compound; system; functional; remark; result
dissociation of adsorbed HCl into adsorbed Cl and H on the Si-terminated Mo₃Si(110) surface precovered with 11.8 N per nm²; supercell area of 1.35 nm²; r2SCAN+rVV10//rev-vdW-DF2; "not checked against measurements; the surface itself rearranges; the layer rearranges into a lower form than its reference; an adsorbed state may be short-lived; the layer rearranges into a higher form than its reference, and a lower one may exist; the layer has a lower arrangement that the search missed; may include a further rebuilding of the surface"; reaction energy (each species adsorbed separately) -3.19 eV
the reaction Al(hfac)(CH3)* → Al(CH3)* + hfac* on Rh(100); hfac: hexafluoroacetylacetonate; optB88-vdW//rev-vdW-DF2; this method puts whole depositions too far uphill; reaction energy (each species adsorbed separately) 0.70 eV
non-crystalline Al₂SiO₅; reaction Al-O + HBr → Al-Br + H-O of one molecule with one Al-O bond, single site chosen for a low-energy TS and product: bond length 1.92 Å, Al under attack bound to 5 O, departing O bound to 3 Al with angles of 124° and 127° to that bond; rev-vdW-DF2 on r2SCAN+rVV10 geometries; "the same calculation in r2SCAN+rVV10 missed its lab check on reaction energies; a learned potential made the glass; other bonds change too; the search is unsure in glasses with a metal"; reaction energy (from the free gas and the empty glass, negative if favourable) -0.63 eV
reaction Al(N(CH3)2)(Me-amd)* → Al(N(CH3)2)* + Me-amd* on Al/Cu-terminated η2-CuAl(001) (axes b < c < a); Me-amd: N,N'-dimethylacetamidinate; RPBE//rev-vdW-DF2; this method puts whole depositions too far uphill; reaction energy (each species adsorbed separately) -0.32 eV
Ni(CH₂CHCH₂)(CH₂CHCH)(ads) → Ni(CH₂CHCH₂)(ads) + CH₂CHCH(ads) on NiSi(010) (Ni–Si termination, axis order b < a < c); -; optB88-vdW//rev-vdW-DF2; this method puts whole depositions too far uphill; reaction energy (each species adsorbed separately) -0.84 eV
Si(100)-(2×1):H with one H on each dimer atom; etch step I(g) → I (on its neighbour Si), with the surface's Si-Si (the named bond) parted, and Si-H formed (the first reaction of I• near the Si-Si dimer bond of (*Si)2(*SiH)SiI), 1.18 nm² supercell; rev-vdW-DF2//r2SCAN+rVV10; "not checked against measurements; without the halogen atom's spin-orbit coupling"; reaction energy (from the separated reactants to the product) -0.94 eV
reaction AlH2(Me-amd)* → AlH(Me-amd)* + H* on Al-terminated Ni2Al3(10-11); Me-amd: N,N'-dimethylacetamidinate; optB88-vdW//rev-vdW-DF2; this method puts whole depositions too far uphill; reaction energy (each species adsorbed separately) -0.02 eV
the reaction Mo(NH2)Br4* + H* → Mo(NH2)Br3* + HBr* on Mo/N-terminated β-Mo2N(001); -; rev-vdW-DF2; this method puts whole depositions too far uphill; reaction energy (each species adsorbed separately) 1.30 eV
reaction Ru(EtCp)2* → Ru(cyclo[C(CH2CH2)CHCHCHCH])(EtCp)* + H* on Al/Ru-terminated RuAl(110); -; rev-vdW-DF2; "this method puts whole depositions too far uphill; an adsorbate's ring lies on the surface, and has nearly left its metal"; reaction energy (each species adsorbed separately) -1.45 eV
the reaction CHCHO* + O* → CHCO* + OH* on Ir(100); -; r2SCAN+rVV10//rev-vdW-DF2; not checked against measurements; reaction energy (each species adsorbed separately) -0.16 eV
stepped Si(001)-(2×1) with rebonded SB steps, H-terminated except at the reaction site; reaction Cl* + H* → HCl(g) (recombinative desorption) at the two atoms of the upper terrace's last dimer (Si-Cl and Ge-H), 4.73 nm² supercell; r2SCAN+rVV10; not checked against measurements; "reaction energy (to the separated products) 2.64 eV; reaction energy (to the adsorbed products, before desorption) 2.37 eV; desorption energy of the gaseous product 0.27 eV"
Ru(10-10) with 1.1 F per nm² on its terrace; etch step *RuF4 + *F → RuF5(g) (the Ru is an adatom, and takes F from the terrace), 0.92 nm² cell; r2SCAN+rVV10; "not checked against measurements; its electronic state is in doubt; other bonds change too; r2SCAN+rVV10's magnetism here may be an artefact"; reaction energy (to the adsorbed products, before desorption) 0.02 eV